Simulation summary

gallium monoarsenide (GaAs), tellurium dopant on an arsenic site neighboring a silicon dopant on an arsenic site, q = 0
functional: DFT (r2SCAN)
remark: such values missed their lab check, which had only other elements; one k-point can split like atoms by about 0.3 eV
initial-state Ga 2p binding-energy shift from the perfect crystal (one atom 1.5 Å from the defect's centre): -0.25 eV
initial-state Ga 2p binding-energy shift from the perfect crystal (mean over 2 atoms 3.1 Å from the defect's centre): -0.46 eV
initial-state Ga 2p binding-energy shift from the perfect crystal (mean over 2 atoms 3.3 Å from the defect's centre): 0.25 eV
initial-state Ga 2p binding-energy shift from the perfect crystal (one atom 4.2 Å from the defect's centre): -0.51 eV
initial-state Ga 2p binding-energy shift from the perfect crystal (one atom 4.5 Å from the defect's centre): 0.27 eV

gallium monophosphide (GaP), vacancy on the phosphorus sublattice neighboring a magnesium dopant on a gallium site, q = 0
functional: DFT (r2SCAN)
remark: such values missed their lab check, which had only other elements; one k-point can split like atoms by about 0.3 eV
initial-state Ga 2p binding-energy shift from the perfect crystal (mean over 2 atoms 2.6 Å from the defect's centre): 0.59 eV
initial-state P 2p binding-energy shift from the perfect crystal (one atom 3.1 Å from the defect's centre, the lower in value of 2 sorts there): -0.64 eV
initial-state P 2p binding-energy shift from the perfect crystal (mean over 2 atoms 3.1 Å from the defect's centre, the higher in value of 2 sorts there): -0.54 eV
initial-state Ga 2p binding-energy shift from the perfect crystal (one atom 3.1 Å from the defect's centre): 0.82 eV
initial-state P 2p binding-energy shift from the perfect crystal (mean over 2 atoms 3.9 Å from the defect's centre, the lower in value of 2 sorts there): 0.01 eV
initial-state P 2p binding-energy shift from the perfect crystal (mean over 2 atoms 3.9 Å from the defect's centre, the higher in value of 2 sorts there): 0.11 eV

β-Ga2O3 (space group C2/m), Be on Ga's site next to F on O's site, charge 0, on the Ga site with 4 O at 1.84 to 1.87 Å and the O site with 3 Ga at 1.84 to 1.94 Å
functional: DFT (r2SCAN)
remark: such values missed their lab check, which had only other elements
initial-state Ga 2p binding-energy shift from the perfect crystal (mean over 2 atoms 2.8 Å from the defect's centre): 0.25 eV
initial-state Ga 2p binding-energy shift from the perfect crystal (mean over 2 atoms 3.0 Å from the defect's centre): -0.08 eV